First-principles data

We ran r²SCAN+rVV10 on aluminium nitride [#216] and found that its magnetic moment per atom is 0.0 μ_B/atom.